First-principles data

gaseous WO2(NH2), name: amidodioxotungsten | PBE0-D3(BJ)//ωB97X-D3(BJ) (remark: not checked against measurements) | ionization energy without geometry relaxation 9.29 eV | adiabatic ionization potential 8.64 eV | electron affinity (vertical) 1.60 eV | EA_ad 1.72 eV | vertical detachment energy of the anion 1.83 eV